Relaxed structures from a DFT study of interstitial H near the interface of amorphous HfO2 on monolayer WSe2

They can include metastable forms and reference structures, such as a clean host or a free molecule. Learned potentials proposed many of the starting structures, and made any amorphous part.

A periodic cell (H9Hf50O104Se32W16, charge +1), relaxed in HSE06+D3(BJ):
211
Lattice="13.1978 0 0 0 11.4296 0 0 0 20.1295" pbc="T T T"
Se 8.607 6.389 1.55
Se 1.978 0.64 1.645
Se 8.625 0.649 1.565
Se 5.276 0.673 1.621
Se 11.919 0.654 1.615
Se 0.35 3.496 1.61
Se 3.608 3.468 1.638
Se 6.939 3.502 1.551
Se 10.287 3.498 1.567
Se 1.979 6.372 1.621
Se 5.252 6.37 1.587
Se 11.915 6.367 1.579
Se 0.35 9.231 1.613
Se 10.274 9.239 1.59
Se 3.607 9.266 1.634
Se 6.961 9.253 1.585
W 8.614 2.563 3.198
W 3.623 5.399 3.25
W 6.951 5.419 3.186
W 10.256 5.413 3.205
W 5.287 8.298 3.216
W 8.609 8.287 3.216
W 11.899 8.262 3.248
W 10.257 11.138 3.247
W 6.97 11.154 3.229
W 1.975 2.541 3.293
W 5.304 2.581 3.253
W 11.895 2.555 3.26
W 0.328 5.407 3.254
W 1.993 8.28 3.274
W 0.341 11.12 3.293
W 3.64 11.14 3.294
Se 6.994 3.536 4.843
Se 5.304 6.376 4.827
Se 8.596 6.365 4.838
Se 5.339 0.684 4.913
Se 8.609 0.68 4.883
Se 11.882 0.657 4.927
Se 0.322 3.52 4.926
Se 3.635 3.506 4.913
Se 10.229 3.526 4.877
Se 1.974 6.358 4.899
Se 11.872 6.357 4.9
Se 0.334 9.204 4.931
Se 3.662 9.216 4.922
Se 6.954 9.235 4.866
Se 10.244 9.224 4.894
Se 1.988 0.641 4.954
H 5.84 6.673 7.05
H 2.847 5.704 7.168
O 5.464 3.429 7.262
H 8.515 7.035 7.328
H 0.4 0.34 7.533
O 3.558 6.088 7.69
O 0.173 10.839 7.688
O 0.972 2.068 7.754
O 10.984 2.53 7.792
O 6.154 6.322 7.891
O 8.434 7.716 8.004
Hf 5.975 1.728 8.097
O 2.852 9.373 8.192
O 4.048 0.953 8.276
O 7.981 1.356 8.449
O 13.116 5.029 8.478
O 1.072 7.662 8.544
Hf 12.711 3.151 8.586
Hf 5.018 4.711 8.715
O 11.964 8.622 8.913
O 6.051 11.14 8.94
O 10.709 6.374 9.046
Hf 2.416 1.882 9.075
O 3.2 3.786 9.124
Hf 3.019 7.515 9.108
Hf 0.681 9.638 9.095
Hf 9.94 2.03 9.314
Hf 10.041 8.234 9.322
O 5.03 8.516 9.345
Hf 4.097 10.476 9.281
Hf 6.859 7.485 9.484
O 8.79 3.743 9.618
Hf 12.773 6.674 9.557
O 5.84 2.913 9.7
O 9.882 11.235 9.687
O 2.132 11.389 9.808
O 8.15 9.194 9.864
Hf 7.826 11.226 9.874
O 11.811 1.334 10.177
O 0.873 2.922 10.203
O 6.503 5.501 10.184
O 4.082 6.022 10.218
O 11.319 3.627 10.309
Hf 9.952 5.173 10.608
O 1.648 6.22 10.602
O 2.281 9.023 10.62
O 8.838 7.03 10.742
O 13.076 10.566 10.908
Hf 7.321 3.31 11.029
Hf 2.4 4.344 10.983
O 8.374 1.439 11.088
O 3.207 2.122 11.114
O 13.147 8.013 11.192
O 10.524 8.991 11.231
O 4.311 10.759 11.349
Hf 11.19 11.126 11.269
O 11.602 6.055 11.406
O 6.418 7.844 11.586
O 7.09 10.492 11.691
Hf 12.665 2.628 11.754
Hf 1.709 10.947 11.834
Hf 5.255 6.067 11.887
O 8.866 4.332 12.125
Hf 1.748 7.713 12.122
Hf 8.485 8.765 12.077
O 6.295 1.905 12.317
Hf 4.391 1.275 12.42
O 0.907 4.18 12.368
O 3.796 4.665 12.381
O 6.356 4.442 12.526
O 3.848 7.79 12.478
O 0.767 1.206 12.647
O 11.255 1.259 12.624
Hf 5.311 9.369 12.595
Hf 11.738 7.643 12.655
O 9.381 10.645 12.905
Hf 7.648 0.512 13.136
O 1.396 9.449 13.18
O 2.949 0.153 13.345
O 11.762 3.698 13.268
O 0.465 6.996 13.538
O 9.776 8.069 13.547
O 5.605 11.282 13.613
O 7.19 8.946 13.71
O 8.597 2.239 13.798
O 11.993 9.45 13.758
Hf 7.868 4.213 13.933
O 3.679 2.452 14.006
Hf 0.002 5.002 14.056
O 7.999 6.215 14.12
O 5.274 6.302 14.063
Hf 10.566 2.364 14.194
O 11.44 6.186 14.156
Hf 1.858 1.51 14.437
Hf 4.3 4.341 14.393
O 2.747 5.58 14.594
O 4.858 8.997 14.62
O 0.603 3.044 14.788
Hf 10.309 9.957 14.779
O 7.647 0.029 15.142
O 10.493 0.564 15.127
O 6.246 3.852 15.076
Hf 6.655 7.547 15.07
Hf 0.397 9.354 15.132
O 9.613 4.255 15.161
Hf 9.756 6.496 15.162
Hf 3.556 7.287 15.223
O 1.218 11.261 15.467
Hf 5.607 10.765 15.565
O 2.206 8.642 15.783
O 10.215 8.306 16.017
O 11.486 2.592 16.087
O 13.17 5.115 16.073
O 11.969 10.179 16.184
O 5.221 7.133 16.41
O 2.182 2.164 16.539
O 4.223 3.965 16.547
O 7.959 6.911 16.457
O 13.148 7.836 16.612
O 6.635 9.419 16.649
O 6.042 1.151 16.707
Hf 0.185 3.192 16.818
O 3.984 11.14 16.811
O 8.106 2.86 16.891
Hf 8.218 0.779 17.016
O 2.992 6.541 17.049
O 9.548 10.654 16.994
Hf 11.39 0.564 17.061
Hf 6.184 3.376 17.056
O 10.171 5.839 17.119
Hf 10.076 3.714 17.253
Hf 1.895 0.144 17.426
O 0.044 1.193 17.621
Hf 12.314 6.196 17.702
Hf 1.71 7.924 17.783
O 9.94 1.662 17.924
Hf 10.571 9.012 17.891
O 6.459 5.134 18.008
Hf 3.235 3.127 18.09
O 11.911 4.139 18.084
Hf 4.737 6.448 18.203
O 1.401 9.887 18.227
Hf 8.117 6.414 18.32
O 1.393 3.919 18.386
Hf 5.024 0.505 18.452
O 7.259 0.035 18.615
Hf 6.947 9.417 18.617
O 5.175 2.59 18.655
H 1.208 4.87 18.653
O 0.789 6.411 18.739
O 8.785 8.399 18.686
O 3.068 1.161 18.796
O 11.419 7.566 18.819
O 11.492 10.666 18.779
O 8.993 4.579 18.927
O 6.415 7.461 18.932
O 3.574 7.99 18.976
H 12.378 10.537 19.137
O 3.72 4.915 19.188
H 4.029 8.833 19.214
O 5.152 10.085 19.181
H 8.5 4.002 19.519
H 2.988 5.283 19.7

A periodic cell (H9Hf50O104Se32W16, net moment 1 μB), relaxed in HSE06+D3(BJ):
211
Lattice="13.1978 0 0 0 11.4296 0 0 0 20.1295" pbc="T T T"
H 9.768 1.279 0.346
Se 8.783 0.719 1.385
Se 6.986 3.526 1.523
Se 10.367 3.541 1.533
Se 8.668 6.416 1.531
Se 2.058 0.655 1.627
Se 5.349 0.677 1.629
Se 12.015 0.674 1.575
Se 0.425 3.523 1.577
Se 3.681 3.493 1.611
Se 2.048 6.396 1.601
Se 5.309 6.391 1.567
Se 11.991 6.385 1.564
Se 0.427 9.246 1.592
Se 10.34 9.242 1.551
Se 3.677 9.286 1.633
Se 7.022 9.288 1.582
W 8.686 2.581 3.137
W 5.371 2.597 3.237
W 11.967 2.578 3.224
W 0.399 5.426 3.236
W 3.684 5.417 3.229
W 7.014 5.436 3.164
W 10.323 5.439 3.183
W 5.355 8.308 3.211
W 8.674 8.315 3.196
W 11.967 8.285 3.222
W 10.325 11.164 3.178
W 2.04 2.56 3.266
W 2.056 8.295 3.265
W 0.413 11.138 3.27
W 6.982 11.138 3.293
W 3.7 11.162 3.298
Se 8.68 0.699 4.824
Se 7.071 3.546 4.813
Se 10.289 3.536 4.837
Se 5.366 6.38 4.812
Se 8.662 6.385 4.815
Se 2.038 0.668 4.942
Se 5.376 0.717 4.941
Se 11.934 0.675 4.883
Se 0.385 3.535 4.901
Se 3.695 3.526 4.889
Se 2.037 6.372 4.884
Se 11.938 6.38 4.878
Se 0.394 9.227 4.913
Se 3.724 9.228 4.916
Se 7.015 9.218 4.889
Se 10.312 9.262 4.855
H 5.828 6.648 7.041
H 2.835 5.738 7.135
O 5.447 3.443 7.254
H 8.483 7.035 7.314
H 0.362 0.356 7.537
O 3.532 6.101 7.69
O 0.134 10.859 7.7
O 0.941 2.095 7.769
O 10.976 2.507 7.821
O 6.133 6.307 7.89
O 8.394 7.719 7.986
Hf 5.951 1.731 8.075
O 2.809 9.394 8.193
O 4.014 0.972 8.276
O 7.957 1.349 8.437
O 13.086 5.051 8.477
Hf 12.683 3.178 8.611
O 1.04 7.674 8.551
Hf 4.985 4.709 8.722
O 11.93 8.63 8.906
O 6.02 11.149 8.922
O 10.671 6.389 9.022
Hf 2.388 1.899 9.082
O 3.159 3.809 9.146
Hf 2.994 7.53 9.106
Hf 0.648 9.651 9.102
Hf 9.908 2.018 9.335
Hf 9.999 8.251 9.305
O 5.003 8.54 9.313
Hf 4.07 10.488 9.276
Hf 6.82 7.481 9.473
O 8.761 3.736 9.601
Hf 12.729 6.695 9.555
O 5.806 2.905 9.687
O 9.851 11.213 9.706
O 8.101 9.192 9.839
O 2.096 11.407 9.812
Hf 7.795 11.224 9.864
O 0.823 2.914 10.229
O 6.483 5.469 10.187
O 4.098 6.081 10.194
O 11.72 1.336 10.28
O 11.293 3.643 10.316
Hf 9.912 5.18 10.581
O 1.643 6.231 10.61
O 2.243 9.04 10.622
O 8.787 7.032 10.712
O 13.031 10.575 10.915
Hf 7.282 3.325 11.017
Hf 2.341 4.341 11.014
O 8.357 1.444 11.073
O 3.172 2.135 11.116
O 13.117 8.013 11.192
O 10.478 8.979 11.214
O 4.301 10.763 11.336
Hf 11.136 11.106 11.334
O 11.552 6.075 11.384
O 6.378 7.844 11.565
O 7.071 10.491 11.682
Hf 12.615 2.626 11.803
Hf 1.661 10.977 11.832
Hf 5.221 6.07 11.891
O 8.824 4.354 12.098
Hf 1.716 7.725 12.124
Hf 8.444 8.746 12.063
O 6.269 1.897 12.283
Hf 4.368 1.274 12.406
O 0.854 4.203 12.387
O 3.744 4.702 12.38
O 6.306 4.431 12.531
O 3.816 7.808 12.461
Hf 5.273 9.364 12.599
O 0.737 1.229 12.655
O 11.247 1.221 12.747
Hf 11.695 7.644 12.655
O 9.365 10.66 12.88
Hf 7.623 0.52 13.113
O 1.348 9.474 13.17
O 2.924 0.165 13.33
O 11.747 3.691 13.325
O 9.735 8.06 13.512
O 0.438 7.025 13.561
O 5.586 11.289 13.61
O 7.138 8.927 13.69
O 11.92 9.492 13.693
O 8.55 2.251 13.771
Hf 7.848 4.229 13.921
O 3.679 2.47 13.97
Hf 13.186 5.018 14.117
O 7.981 6.224 14.107
O 11.419 6.188 14.142
O 5.241 6.313 14.059
Hf 10.514 2.383 14.255
Hf 4.305 4.346 14.413
Hf 1.863 1.536 14.451
O 2.729 5.577 14.625
O 4.807 8.995 14.628
O 0.652 3.105 14.836
Hf 10.246 10.015 14.774
O 6.255 3.872 15.082
O 9.593 4.249 15.138
Hf 6.634 7.541 15.085
Hf 0.345 9.405 15.081
O 7.673 11.364 15.1
Hf 9.742 6.492 15.165
O 10.206 0.638 15.299
Hf 3.51 7.28 15.266
O 1.226 11.244 15.443
Hf 5.62 10.74 15.556
O 2.067 8.584 15.775
O 10.18 8.343 15.947
O 11.926 10.314 16.032
O 11.48 2.587 16.108
O 13.129 5.174 16.138
O 7.954 6.876 16.441
O 5.202 7.099 16.415
O 2.276 2.081 16.466
O 4.24 3.956 16.518
O 6.072 1.133 16.648
O 6.664 9.367 16.602
O 12.921 8.009 16.81
O 4.014 11.085 16.811
Hf 8.295 0.769 16.927
O 8.131 2.847 16.881
Hf 0.227 3.217 16.899
Hf 11.389 0.574 17.136
Hf 6.2 3.396 17.076
O 10.181 5.823 17.093
O 2.966 6.601 17.098
O 9.602 10.604 17.164
Hf 10.085 3.72 17.271
Hf 1.943 0.162 17.404
O 0.074 1.19 17.592
Hf 1.686 8.014 17.835
Hf 10.768 8.918 17.81
Hf 12.379 6.136 17.885
O 9.959 1.675 18.005
O 6.454 5.146 18.037
Hf 3.213 3.121 18.071
O 11.896 4.107 18.159
Hf 4.739 6.489 18.242
O 1.422 3.777 18.349
Hf 8.164 6.437 18.318
O 1.381 9.96 18.295
Hf 5.083 0.507 18.42
O 7.315 0.054 18.542
O 8.859 8.38 18.616
Hf 7.067 9.435 18.56
O 5.228 2.578 18.655
O 11.73 10.548 18.709
O 3.116 1.14 18.778
O 8.991 4.577 18.934
O 0.793 6.626 18.873
O 11.266 7.407 18.912
O 6.463 7.496 18.916
O 3.606 8.091 18.95
H 12.674 10.419 18.901
O 3.635 4.967 19.139
H 2.718 5.279 19.234
H 4.103 8.918 19.172
O 5.26 10.101 19.17
H 8.46 4.008 19.498

A periodic cell (H9Hf50O104Se32W16, charge -1), relaxed in HSE06+D3(BJ):
211
Lattice="13.1978 0 0 0 11.4296 0 0 0 20.1295" pbc="T T T"
H 9.909 1.377 0.37
Se 8.813 0.748 1.315
Se 6.959 3.513 1.533
Se 10.341 3.536 1.533
Se 8.639 6.419 1.53
Se 2.038 0.657 1.642
Se 5.352 0.668 1.649
Se 11.988 0.677 1.584
Se 0.403 3.526 1.583
Se 3.658 3.487 1.627
Se 2.021 6.397 1.613
Se 5.285 6.388 1.573
Se 11.96 6.389 1.566
Se 10.302 9.247 1.568
Se 0.398 9.253 1.6
Se 3.649 9.29 1.65
Se 7 9.326 1.599
W 8.672 2.539 3.124
W 11.944 2.583 3.224
W 0.368 5.426 3.241
W 3.66 5.417 3.237
W 6.995 5.435 3.165
W 10.292 5.442 3.187
W 5.33 8.308 3.219
W 8.628 8.309 3.207
W 11.942 8.287 3.228
W 10.266 11.192 3.17
W 2.012 2.564 3.279
W 5.337 2.582 3.255
W 2.024 8.297 3.274
W 0.391 11.139 3.284
W 3.678 11.164 3.314
W 6.98 11.152 3.34
Se 7.056 3.535 4.805
Se 10.255 3.53 4.828
Se 5.347 6.375 4.815
Se 8.633 6.382 4.822
Se 8.664 0.709 4.866
Se 11.895 0.676 4.878
Se 0.352 3.538 4.91
Se 3.668 3.527 4.9
Se 2.008 6.372 4.889
Se 11.903 6.383 4.88
Se 0.361 9.226 4.921
Se 3.698 9.224 4.923
Se 6.984 9.21 4.903
Se 10.275 9.268 4.852
Se 2.014 0.67 4.953
Se 5.352 0.718 4.967
H 2.929 5.81 7.037
H 5.883 6.641 7.031
O 5.461 3.444 7.256
H 8.501 7.073 7.297
H 0.391 0.343 7.521
O 3.563 6.106 7.699
O 0.161 10.85 7.702
O 0.964 2.073 7.764
O 10.969 2.542 7.797
O 6.17 6.311 7.892
O 8.423 7.731 7.997
Hf 5.968 1.727 8.054
O 2.834 9.383 8.201
O 4.04 0.962 8.284
O 7.97 1.358 8.439
O 13.099 5.024 8.504
O 1.06 7.663 8.546
Hf 12.698 3.143 8.593
Hf 5.014 4.71 8.713
O 11.954 8.626 8.911
O 6.042 11.144 8.928
O 10.696 6.381 9.039
Hf 2.411 1.891 9.079
O 3.194 3.794 9.134
Hf 3.009 7.517 9.109
Hf 0.676 9.641 9.096
Hf 9.923 2.036 9.312
Hf 10.029 8.242 9.313
O 5.026 8.527 9.335
Hf 4.091 10.482 9.283
Hf 6.85 7.487 9.477
O 8.775 3.749 9.608
Hf 12.758 6.68 9.558
O 5.838 2.907 9.68
O 9.868 11.243 9.683
O 2.124 11.398 9.816
O 8.136 9.202 9.858
Hf 7.809 11.234 9.869
O 11.806 1.34 10.161
O 0.864 2.925 10.211
O 6.498 5.492 10.187
O 4.092 6.046 10.206
O 11.297 3.628 10.319
Hf 9.934 5.177 10.602
O 1.654 6.229 10.602
O 2.265 9.03 10.623
O 8.821 7.035 10.727
O 13.058 10.565 10.903
Hf 7.301 3.318 11.019
Hf 2.384 4.349 10.991
O 8.362 1.448 11.076
O 3.201 2.131 11.115
O 13.139 8.007 11.195
O 10.51 8.999 11.218
O 4.315 10.759 11.345
Hf 11.176 11.139 11.265
O 11.582 6.062 11.396
O 6.411 7.847 11.58
O 7.079 10.497 11.689
Hf 12.654 2.64 11.761
Hf 1.684 10.957 11.838
Hf 5.244 6.072 11.892
O 8.851 4.339 12.117
Hf 1.742 7.719 12.129
Hf 8.476 8.767 12.072
O 6.286 1.906 12.309
Hf 4.382 1.276 12.419
O 0.894 4.196 12.371
O 3.777 4.688 12.379
O 6.342 4.443 12.521
O 3.845 7.803 12.464
O 0.739 1.211 12.64
O 11.225 1.282 12.603
Hf 5.306 9.37 12.602
Hf 11.725 7.641 12.66
O 9.368 10.649 12.892
Hf 7.638 0.517 13.136
O 1.382 9.454 13.168
O 2.936 0.161 13.335
O 11.775 3.699 13.292
O 9.766 8.062 13.525
O 0.456 7.016 13.554
O 5.596 11.284 13.618
O 7.182 8.939 13.709
O 11.974 9.452 13.746
O 8.584 2.24 13.794
Hf 7.853 4.215 13.934
O 3.676 2.466 13.978
Hf 0.013 5.01 14.097
O 7.991 6.212 14.129
O 11.435 6.183 14.148
O 5.261 6.306 14.065
Hf 10.557 2.381 14.204
Hf 4.287 4.346 14.414
Hf 1.852 1.519 14.45
O 2.723 5.597 14.589
O 4.854 8.993 14.625
O 0.639 3.079 14.813
Hf 10.286 9.96 14.775
O 7.651 0.025 15.132
O 10.515 0.561 15.093
O 6.238 3.855 15.074
O 9.601 4.247 15.143
Hf 6.647 7.545 15.09
Hf 0.377 9.337 15.13
Hf 9.757 6.477 15.178
Hf 3.54 7.292 15.248
O 1.192 11.245 15.439
Hf 5.607 10.756 15.579
O 2.2 8.666 15.765
O 10.186 8.304 15.994
O 11.462 2.601 16.087
O 13.141 5.134 16.106
O 11.947 10.162 16.175
O 5.213 7.117 16.422
O 2.256 2.08 16.462
O 4.21 3.974 16.521
O 7.948 6.888 16.465
O 13.142 7.848 16.635
O 6.031 1.148 16.697
O 6.637 9.41 16.654
O 3.993 11.102 16.814
O 8.086 2.868 16.898
Hf 0.205 3.205 16.886
Hf 11.386 0.566 17.035
Hf 8.212 0.785 17.009
O 9.548 10.652 16.959
Hf 6.158 3.391 17.076
O 10.172 5.822 17.105
O 2.974 6.571 17.061
Hf 10.073 3.724 17.258
Hf 1.906 0.144 17.397
O 0.044 1.173 17.575
Hf 12.402 6.163 17.808
Hf 1.713 7.987 17.812
O 9.929 1.649 17.904
Hf 10.596 8.995 17.863
O 6.434 5.142 18.035
Hf 3.171 3.121 18.073
O 11.886 4.123 18.122
Hf 4.711 6.455 18.232
Hf 8.114 6.424 18.338
O 1.374 9.927 18.253
O 1.381 3.762 18.351
Hf 5.019 0.522 18.458
O 7.268 0.041 18.602
Hf 6.953 9.426 18.641
O 5.178 2.592 18.664
O 8.788 8.413 18.654
O 3.065 1.141 18.78
O 0.79 6.61 18.848
O 11.349 7.515 18.807
O 11.492 10.66 18.753
O 8.974 4.582 18.929
O 6.418 7.472 18.935
O 3.599 8.045 18.959
O 3.591 4.958 19.141
H 12.375 10.556 19.127
H 4.068 8.881 19.202
O 5.161 10.104 19.189
H 2.681 5.281 19.265
H 8.485 4.014 19.534

A periodic cell (H8Hf50O104Se32W16), relaxed in r2SCAN+rVV10:
210
Lattice="13.1978 0 0 0 11.4296 0 0 0 20.1295" pbc="T T T"
Se 6.935 3.515 1.53
Se 10.287 3.51 1.55
Se 8.606 6.403 1.528
Se 1.979 0.651 1.631
Se 5.275 0.685 1.607
Se 8.623 0.662 1.55
Se 11.92 0.667 1.601
Se 0.35 3.512 1.59
Se 3.606 3.491 1.605
Se 1.986 6.386 1.595
Se 5.243 6.384 1.566
Se 11.916 6.379 1.564
Se 0.351 9.24 1.598
Se 3.605 9.277 1.623
Se 6.959 9.267 1.57
Se 10.275 9.252 1.574
W 5.298 2.596 3.248
W 8.614 2.577 3.196
W 3.617 5.411 3.241
W 6.948 5.434 3.178
W 10.255 5.425 3.202
W 5.287 8.309 3.216
W 8.61 8.301 3.215
W 11.898 8.275 3.248
W 6.969 11.167 3.232
W 10.257 11.151 3.248
W 1.976 2.556 3.287
W 11.896 2.57 3.26
W 0.333 5.423 3.251
W 1.99 8.287 3.276
W 0.342 11.131 3.294
W 3.64 11.152 3.297
Se 6.991 3.552 4.848
Se 5.299 6.384 4.835
Se 8.592 6.378 4.847
Se 5.339 0.7 4.931
Se 8.609 0.694 4.897
Se 11.884 0.672 4.942
Se 0.323 3.535 4.938
Se 3.632 3.522 4.924
Se 10.229 3.54 4.888
Se 1.974 6.37 4.914
Se 11.873 6.369 4.913
Se 0.333 9.216 4.946
Se 3.661 9.227 4.938
Se 6.954 9.246 4.882
Se 10.243 9.237 4.91
Se 1.988 0.656 4.968
H 5.815 6.701 7.052
H 2.817 5.656 7.228
O 5.478 3.423 7.259
H 8.522 7.015 7.336
H 0.402 0.339 7.535
O 0.975 2.061 7.744
O 3.553 6.077 7.693
O 0.162 10.84 7.703
O 10.986 2.524 7.787
O 6.146 6.328 7.883
O 8.438 7.705 8.009
Hf 5.982 1.717 8.1
O 2.858 9.368 8.184
O 4.051 0.944 8.268
O 7.989 1.353 8.452
O 13.132 5.02 8.485
O 1.073 7.66 8.535
Hf 12.716 3.137 8.593
Hf 5.03 4.707 8.713
O 11.968 8.63 8.914
O 10.718 6.372 9.046
O 6.055 11.127 8.952
Hf 2.421 1.876 9.07
O 3.21 3.778 9.107
Hf 3.018 7.508 9.12
Hf 0.683 9.639 9.111
Hf 9.952 2.025 9.324
Hf 10.048 8.237 9.328
Hf 4.095 10.468 9.288
O 5.033 8.506 9.352
Hf 6.864 7.476 9.485
O 8.801 3.748 9.607
Hf 12.779 6.671 9.56
O 5.84 2.901 9.707
O 9.896 11.221 9.684
O 2.123 11.386 9.798
O 8.152 9.189 9.866
Hf 7.834 11.22 9.883
O 11.835 1.33 10.159
O 0.888 2.92 10.201
O 6.52 5.49 10.165
O 4.087 5.998 10.221
O 11.327 3.625 10.311
Hf 9.962 5.17 10.622
O 1.66 6.232 10.59
O 2.29 9.024 10.611
O 8.844 7.019 10.755
O 13.085 10.563 10.925
Hf 7.336 3.309 11.021
Hf 2.418 4.356 10.973
O 8.398 1.439 11.089
O 3.215 2.103 11.107
O 13.156 8.019 11.188
O 10.531 8.982 11.235
Hf 11.2 11.126 11.277
O 11.622 6.052 11.412
O 4.292 10.754 11.357
O 6.425 7.832 11.587
O 7.081 10.488 11.691
Hf 12.686 2.642 11.76
Hf 1.731 10.977 11.844
Hf 5.259 6.052 11.896
O 8.901 4.306 12.139
Hf 1.757 7.726 12.131
Hf 8.473 8.753 12.083
O 6.31 1.906 12.317
O 0.919 4.214 12.349
Hf 4.401 1.284 12.433
O 3.799 4.649 12.387
O 3.855 7.786 12.441
O 6.389 4.449 12.497
O 0.771 1.221 12.643
O 11.245 1.285 12.604
Hf 5.302 9.358 12.596
Hf 11.74 7.655 12.658
O 9.382 10.644 12.89
Hf 7.657 0.506 13.144
O 1.411 9.468 13.174
O 11.799 3.714 13.284
O 2.964 0.157 13.37
O 9.767 8.062 13.545
O 0.467 7.057 13.572
O 5.611 11.28 13.615
O 7.173 8.928 13.72
O 11.977 9.479 13.741
O 8.598 2.226 13.824
Hf 7.858 4.198 13.943
O 3.693 2.46 13.996
Hf 0.05 5.027 14.073
O 7.975 6.207 14.116
O 5.24 6.284 14.058
Hf 10.58 2.389 14.194
O 11.45 6.194 14.154
Hf 4.26 4.344 14.439
Hf 1.875 1.52 14.478
O 2.671 5.596 14.573
O 4.823 8.982 14.616
O 0.669 3.102 14.79
Hf 10.283 9.972 14.79
O 6.223 3.835 15.048
O 10.528 0.571 15.098
Hf 9.748 6.501 15.14
Hf 6.623 7.528 15.098
Hf 0.384 9.362 15.123
O 7.682 11.406 15.133
O 9.617 4.267 15.152
Hf 3.525 7.277 15.256
O 1.186 11.256 15.464
Hf 5.594 10.746 15.563
O 2.211 8.685 15.813
O 10.227 8.301 16.012
O 11.502 2.609 16.079
O 13.152 5.142 16.087
O 11.967 10.171 16.189
O 5.184 7.068 16.417
O 2.216 2.11 16.495
O 4.2 3.962 16.528
O 7.971 6.916 16.454
O 13.149 7.836 16.63
O 6.611 9.37 16.633
O 6.038 1.125 16.659
O 3.967 11.114 16.799
O 8.101 2.86 16.867
Hf 0.266 3.209 16.865
Hf 11.411 0.583 17.039
Hf 8.218 0.777 16.999
O 9.562 10.656 16.959
Hf 6.167 3.383 17.059
O 10.205 5.848 17.1
O 2.919 6.544 17.065
Hf 10.08 3.701 17.234
Hf 1.913 0.192 17.43
O 0.047 1.206 17.634
Hf 12.251 6.156 17.675
Hf 1.699 7.999 17.77
O 9.945 1.661 17.916
Hf 10.579 9.021 17.886
O 6.489 5.136 17.968
O 11.891 4.142 18.112
Hf 3.238 3.256 18.199
O 1.4 3.9 18.335
Hf 4.657 6.404 18.278
Hf 8.087 6.407 18.323
O 1.375 9.928 18.253
Hf 5.012 0.525 18.427
O 7.277 0.014 18.587
Hf 6.927 9.397 18.606
O 5.27 2.55 18.671
O 8.792 8.409 18.673
O 3.084 1.184 18.812
H 1.253 5.527 18.799
O 0.784 6.41 18.811
O 11.478 7.589 18.816
O 11.494 10.682 18.77
O 9.004 4.581 18.912
O 6.408 7.446 18.961
O 3.531 8.038 18.966
H 12.394 10.552 19.107
O 3.841 4.889 19.155
H 4.011 8.879 19.181
O 5.149 10.097 19.182
H 8.488 3.99 19.477
